First-principles data

Within HSE06+D3, C₂H₃As (Cmc2₁) is found to have a lattice constant a of 6.651 Å, a cell length b of 5.899 Å, a cell parameter along the c axis of 9.304 Å, a crystallographic density D_x of 1.855 g cm⁻³ and a mean nearest-neighbour distance of 1.247 Å.
Within hybrid DFT (HSE06), CsKLaBiSe4 (P2/m) is found to have a lattice constant a of 7.613 Å, a cell length b of 4.390 Å, a cell parameter along the c axis of 8.482 Å, a crystallographic density D_x of 5.132 g cm⁻³, a mean nearest-neighbour distance of 3.123 Å and an angle between the a and c axes of the conventional cell of 107.4 °.
CdBiAsO5 (P-1) (-1.5% biaxial strain in the (001) plane) was studied in DFT (r2SCAN), where its lattice constant a equals 5.411 Å, its cell length b equals 6.887 Å, its cell parameter along the c axis equals 7.071 Å, its crystallographic density D_x equals 6.921 g cm⁻³, its mean nearest-neighbour distance equals 1.874 Å and its minimum first-shell coordination distance d_min of O equals 1.692 Å.
WSSe (P-6m2) was studied in r²SCAN+D3(BJ), where its lattice constant a equals 3.231 Å, its cell parameter along the c axis equals 12.74 Å, its crystallographic density D_x equals 8.499 g cm⁻³, its mean nearest-neighbour distance equals 2.469 Å, its minimum first-shell coordination distance d_min of W equals 2.419 Å and its longest W bond length in the first coordination shell equals 2.518 Å.